First-principles data

Formula; Space group; Case; measured; Theory; Remark; E_vac − E_CBM [eV]
Pb₄SnSe₄Te(112̄0) slab; #160; 4.3 Å thick; -; PBE; -; 3.30
MgCl₂; #51; 2D slab, 3 monolayers; -; r2SCAN+D3(BJ); -; 2.66
CdO; -; slab cut parallel to the (110) plane, roughly 9 angstroms thick; -; WC; -; 5.17
beta-GaAlO₃(100) slab; -; 11.8 Å thick; -; WC; -; 4.18
GeBiSbTe₄; #6; 2D slab, thickness 1 layer; -; r²SCAN; doubtful; 4.75
rutile TiO2; P42/mnm; (100) surface, 9.2 Å film; TiO2 (rutile, P42/mnm): electron affinity 3.9 eV (approximate); r²SCAN; -; 5.27
Sb₂Se₂Te; #160; 2D slab, 2 monolayers; -; HSE06@PBE; doubtful; 4.93
MgPbO₂(100) slab; #129; 8.0 Å thick; -; HSE06@PBE; -; 2.87
InGaSeTe; Cm; sheet, 1 layer; -; LDA; doubtful; 4.34
Al₂NP(112̄0) slab; #156; 7.0 Å thick; -; PBE; -; 3.79
SnSSe; #156; 2D slab, 4 monolayers; -; LDA; doubtful; 5.90
Li₃As(111) slab; #221; 4.5 Å thick; -; LDA; -; 4.23
AlNbO4; Pbcn; (010) surface, 16.9 Å film; -; PBEsol; -; 4.15
InGa₂Se₃; #8; 2D slab, thickness 1 layer; -; HSE06@PBE; doubtful; 3.72
monoclinic ZrO₂(010) slab; -; 10.4 Å thick; ZrO2 (phase not stated): electron affinity 2.07 eV; HSE06@PBE; -; 1.29
CdHg₂Zn₃Se₆(010) slab; #8; 12.7 Å thick; -; PBEsol+D3; -; 4.74
CrBr3; -; sheet; -; PBE+rVV10L+U; -; 4.56
3C-SiC(110) slab; -; d_slab = 10.8 Å, hydrogen termination; -; PBEsol; -; 3.40
SnSiO₄(100) slab; #113; 6.7 Å thick; -; LDA; -; 6.03
WMoTeS₃; -; 2D slab; -; PBE; doubtful; 3.57
GeSiO4; P21/c; (010) surface, 4.4 Å film; -; HSE06@PBE; -; 5.22
CsCl; -; (001) film, about 11 Å thick, with Tl for the outermost Cs; -; PBE; -; 2.78
rutile-type MgH₂(100) slab; -; 11.2 Å thick; -; r2SCAN+D3(BJ)-ATM; -; 2.45
Cd₂ZnS₂Se(100) slab; #44; 8.1 Å thick; -; WC; -; 4.03
ferroelectric LiNbO3; R3c; (11-20) surface, 5.1 Å film; LiNbO3 (R3c): electron affinity 1.5 eV; PBE0@PBE; -; 1.68
HfZrPtS₆; -; point defect Hf_Pt× in a sheet, supercell size: 36 atoms; -; vdW-DF2; -; 5.29
KMgBi(100) slab; #129; 12.2 Å thick; -; LAK; -; 3.04
MoWS₄; -; 2D slab; -; PBE; -; 4.15
CrSBr; -; sheet; -; LDA; -; 5.22
NaCuO₂(100) slab; #12; 11.5 Å thick; -; PBE+U; -; 5.11
BiSb₃Se₃Te₃; #6; 2D slab, 3 monolayers; -; HSE06@PBE; doubtful; 4.18
BN; -; (110) film, about 9 Å thick; -; r²SCAN; -; 4.01